First-principles data

GdLa<sub>6</sub>Se<sub>8</sub> (space group No. 225), under biaxial strain of -2.4% in the (001) plane by PET-OMat-S (machine-learned potential) -> E<sub>strain</sub> 17.62 meV per atom, average in-plane stress (tensile positive) -4.191 GPa
InScYN<sub>3</sub> (space group No. 44), under uniaxial strain of +1.5% in the [001] direction by PET-OMat-S (machine-learned potential) -> E<sub>strain</sub> 2.256 meV per atom, uniaxial stress (tension positive) 3.649 GPa
Pd<sub>3</sub>Cu<sub>2</sub>AuPt<sub>2</sub> (space group No. 12), under uniaxial strain of +2.4% in the [010] direction by EAM (force field) -> E<sub>strain</sub> 2.346 meV per atom, uniaxial stress (tension positive) 2.270 GPa
In<sub>6</sub>N<sub>4</sub>PAs (space group No. 156), under biaxial strain of -2% in the (0001) plane by DFT (PBEsol) (remark: doubtful) -> E<sub>strain</sub> 8.617 meV per atom
PdTi<sub>5</sub> (space group No. 123), +1.6% uniaxial deformation along [001], cell otherwise fixed by EAM (force field) -> E<sub>strain</sub> 1.733 meV per atom, uniaxial stress (tension positive) 1.935 GPa
CdCaPH (space group No. 186), under biaxial strain of -1% in the (0001) plane by PET-OMat-S (machine-learned potential) -> E<sub>strain</sub> 1.270 meV per atom, average in-plane stress (tensile positive) -1.064 GPa
Ge<sub>2</sub>SnSiO<sub>8</sub> (space group No. 47), +2% uniaxial deformation along [001], cell otherwise fixed by MACE-MPA-0 (machine-learned potential) -> E<sub>strain</sub> 4.796 meV per atom, uniaxial stress (tension positive) 7.402 GPa
Co<sub>2</sub>IrNb (space group No. 38), under uniaxial strain of -2% in the [010] direction by SevenNet-0 (machine-learned potential) -> E<sub>strain</sub> 2.803 meV per atom, uniaxial stress (tension positive) -3.418 GPa
Sn<sub>4</sub>TeS<sub>7</sub> (space group No. 156), under biaxial strain of -1.5% in the (0001) plane by DFT-LDA -> E<sub>strain</sub> 4.628 meV per atom, average in-plane stress (tensile positive) -2.216 GPa
SnCu<sub>6</sub> (space group No. 166), under biaxial strain of +2.25% in the (10-10) plane by SevenNet-0 (machine-learned potential) -> E<sub>strain</sub> 0.207 meV per atom, average in-plane stress (tensile positive) 0.726 GPa
WMo2S2Se4 (space group Cm), -2.4% biaxial strain in the (001) plane by rev-vdW-DF2 -> E<sub>strain</sub> 9.622 meV per atom, average in-plane stress (tensile positive) -3.335 GPa
W3VMn8 (space group P3m1), -1.2% biaxial strain in the (0001) plane by PET-MAD-S 1.6 (machine-learned potential) -> E<sub>strain</sub> 4.126 meV per atom, average in-plane stress (tensile positive) -4.761 GPa
BaCuO2 (space group Cmmm), +0.8% uniaxial strain along [010] by HSE06 hybrid DFT -> E<sub>strain</sub> 0.700 meV per atom, uniaxial stress (tension positive) 1.832 GPa
SnIn<sub>4</sub>Ni<sub>3</sub> (space group No. 99), under uniaxial strain of +2.25% in the [110] direction by r2SCAN meta-GGA -> E<sub>strain</sub> 2.367 meV per atom, uniaxial stress (tension positive) 1.880 GPa
AlWO<sub>4</sub> (space group No. 12), under biaxial strain of +1% in the (100) plane by PET-MAD-S 1.6+D3(BJ) (machine-learned potential) -> E<sub>strain</sub> 2.760 meV per atom, average in-plane stress (tensile positive) 4.294 GPa
WTa<sub>7</sub> (space group No. 65), under uniaxial strain of +2% in the [100] direction by EAM (force field) -> E<sub>strain</sub> 3.369 meV per atom, uniaxial stress (tension positive) 3.089 GPa
SrHg<sub>4</sub>As<sub>2</sub> (space group No. 166), under uniaxial strain of -0.8% in the [11-20] direction by DFT (PBEsol) (remark: doubtful) -> E<sub>strain</sub> 0.144 meV per atom
CsLaCdTe3 (space group Cmcm), -0.75% uniaxial strain along [100] by DFT (PBEsol) -> E<sub>strain</sub> 0.285 meV per atom, uniaxial stress (tension positive) -0.285 GPa
Fe<sub>5</sub>Si<sub>7</sub> (space group No. 107), under biaxial strain of -2% in the (001) plane by SevenNet-l3i5 (machine-learned potential) -> E<sub>strain</sub> 7.685 meV per atom, average in-plane stress (tensile positive) -5.139 GPa
B7N3P3As (space group Imm2), +0.8% uniaxial strain along [001] by r2SCAN meta-GGA -> E<sub>strain</sub> 0.720 meV per atom, uniaxial stress (tension positive) 3.326 GPa
BiInCs<sub>2</sub>I<sub>6</sub> (space group No. 225), under biaxial strain of +1.5% in the (111) plane by PET-OMAD-S (machine-learned potential) -> E<sub>strain</sub> 0.672 meV per atom, average in-plane stress (tensile positive) 0.190 GPa
Zr<sub>3</sub>HfN<sub>4</sub> (space group No. 12), under uniaxial strain of +1.5% in the [100] direction by SevenNet-l3i5 (machine-learned potential) -> E<sub>strain</sub> 2.146 meV per atom, uniaxial stress (tension positive) 3.792 GPa
Ni<sub>5</sub>Mn (space group No. 189), biaxially strained by -2.25% in the (0001) plane, cell otherwise fixed by MEAM (force field) -> E<sub>strain</sub> 17.41 meV per atom, average in-plane stress (tensile positive) -11.81 GPa
CdGdAsO (space group No. 129), under biaxial strain of -1.6% in the (001) plane by PET-OMat-S (machine-learned potential) -> E<sub>strain</sub> 4.574 meV per atom, average in-plane stress (tensile positive) -2.469 GPa
C6Cl2N2S4 (space group P21/c), +1.2% biaxial strain in the (001) plane by PET-OMat-S+D3(BJ) (machine-learned potential) (remark: doubtful: it relaxed to a cell whose proportions differ from the given one's by over 8%) -> E<sub>strain</sub> 0.322 meV per atom, average in-plane stress (tensile positive) 0.249 GPa
La6AgAuO12 (space group C2/m), -3% biaxial strain in the (001) plane by MACE-MPA-0 (machine-learned potential) -> E<sub>strain</sub> 21.37 meV per atom, average in-plane stress (tensile positive) -7.330 GPa
AlScCl<sub>6</sub>, isolated sheet, +3% equibiaxial in-plane strain by r2SCAN meta-GGA -> E<sub>strain</sub> 8.704 meV per atom, mean normal membrane stress (tension positive) 1.220 N/m
Ni<sub>4</sub>PtFe<sub>3</sub> (space group No. 12), under biaxial strain of -1.5% in the (010) plane by EAM (force field) -> E<sub>strain</sub> 2.486 meV per atom, average in-plane stress (tensile positive) -2.473 GPa
In5AlP4As2 (space group P3m1), +1% biaxial strain in the (11-20) plane by GFN1-xTB (tight binding) -> E<sub>strain</sub> 1.611 meV per atom, average in-plane stress (tensile positive) 1.009 GPa
NiPt<sub>2</sub>Ta (space group No. 139), under uniaxial strain of +3% in the [001] direction by MACE-MPA-0 (machine-learned potential) -> E<sub>strain</sub> 10.32 meV per atom, uniaxial stress (tension positive) 7.594 GPa
Ag2CeN2 (space group P-3m1), +2.4% biaxial strain in the (0001) plane, other dimensions held by MACE-MPA-0 (machine-learned potential) -> E<sub>strain</sub> 14.12 meV per atom, average in-plane stress (tensile positive) 5.610 GPa
UIrGa5 (space group P4/mmm), +1% uniaxial strain along [100] by SevenNet-0 (machine-learned potential) -> E<sub>strain</sub> 0.560 meV per atom, uniaxial stress (tension positive) 1.002 GPa